First-principles data

We ran r²SCAN on an O atom (neighbours Ga at 1.85 Å (which has 4 O), Zn at 2.05 Å (5 O), In at 2.17 Å (5 O), In at 2.42 Å (5 O)) in InGaZnO4 with an amorphous structure (non-defective cell, melt-quench realization 6) (remark: not checked against measurements; a learned potential made the glass) and found that its initial-state O 1s binding-energy shift (relative to its element's mean in the defect-free film) is 0.20 eV.